Calculated properties

LaNiGa (space group No. 12)
functional: r2SCAN
formation energy from the elements: -0.61 eV/atom

C12H11Cl2N3Zn (space group No. 2)
functional: r²SCAN+rVV10
formation energy from the elements: -0.18 eV/atom

Cr2Pd8Cu (space group No. 12)
functional: r2SCAN
formation energy from the elements: -0.12 eV/atom

V2CrPd (space group No. 123)
functional: r2SCAN
formation energy from the elements: -0.07 eV/atom

CrAu8Ga2 (space group C2/m)
functional: r2SCAN
formation energy from the elements: -0.07 eV/atom

AgCuZrSe3 (space group Cmcm)
functional: r2SCAN
formation energy from the elements: -0.82 eV/atom

C12H14N4O3 (space group No. 2)
functional: r²SCAN+rVV10
formation energy from the elements: -0.18 eV/atom

ZrNbSnC (space group P-3m1)
functional: r2SCAN
formation energy from the elements: -0.68 eV/atom

Co3RhIr4 (space group No. 51)
functional: r2SCAN
formation energy from the elements: 0.05 eV/atom

CaPbTeO6 (space group P312)
functional: r2SCAN
formation energy from the elements: -1.63 eV/atom

Cs2CuAuCl6 (space group No. 139)
functional: r²SCAN+rVV10
formation energy from the elements: -1.41 eV/atom

YFeCo (space group No. 74)
functional: r2SCAN
formation energy from the elements: -0.07 eV/atom

Pt8Si (space group No. 139)
functional: r2SCAN
formation energy from the elements: -0.15 eV/atom

K4Np3MoO12 (space group No. 12)
functional: r²SCAN+U
formation energy from the elements: -2.68 eV/atom

MgPd4Zn2Ge (space group P4/mmm)
functional: r2SCAN
formation energy from the elements: -0.54 eV/atom

Sr2Zn4InGe3 (space group No. 115)
functional: r2SCAN
formation energy from the elements: -0.42 eV/atom